First-principles data

Crystal; Space group; Case; Functional; Remark; Isotropic ²⁹Si hyperfine coupling a [MHz]; Axial ²⁹Si hyperfine coupling b (A∥ = a + 2b) [MHz]
3C-SiC; -; carbon self-interstitial, 3C polytype, charge +1, spin 1/2, about D2 symmetry, nucleus: Si with 4 C at 1.87 to 1.90 Å, 3.08 Å from the atom with the most spin, mean of 4 alike; DD-PBE0 on HSE06 geometries; the isotropic part lacks core polarization; -3.93; -0.39
Si; -; arsenic–vacancy pair (E center) (As_{Si}–v_{Si}), charge 0, spin 1/2, about Cs symmetry, nucleus: Si with 4 Si at 2.36 Å, 5.92 Å from the atom with the most spin, mean of 2 alike; r2SCAN on HSE06 geometries; the isotropic part lacks core polarization; -12.9; -1.96
alpha-quartz SiO2; P3221; C on O's site next to C on Si's site, charge +1, spin 1/2, about C1 symmetry, nucleus: Si with 3 O at 1.60 to 1.62 Å and 1 C at 1.93 Å, 1.93 Å from the atom with the most spin; HSE06; the isotropic part lacks core polarization; 43.1; 1.70
β-Si3N4; -; antimony-for-nitrogen substitution, charge +1, spin 1/2, on the N site with 3 Si at a mean 1.74 Å, about Cs symmetry, nucleus: Si with 4 N at 1.68 to 1.96 Å, 2.61 Å from the atom with the most spin; PBEsol on HSE06 geometries; "this charge is never the stable one; the isotropic part lacks core polarization"; -17.9; -11.5
wurtzite AlN; P63mc; Si on N's site, charge +2, spin 3/2, about C3v symmetry, nucleus: Si with 4 Al at 2.39 to 2.42 Å, part of the defect and with the most spin; PBEsol on HSE06 geometries; the isotropic part lacks core polarization; -59.1; 0.87
zinc-blende SiGe; F-43m; C on Si's site next to a vacancy of Si, an ordered alloy, charge -1, spin 1/2, about Cs symmetry, nucleus: Si with 4 Ge at 2.40 to 2.45 Å, 4.33 Å from the atom with the most spin, mean of 2 alike; DD-PBE0 on HSE06 geometries; "the ground state is unsure; may be spin-contaminated; the isotropic part lacks core polarization"; -15.3; -2.90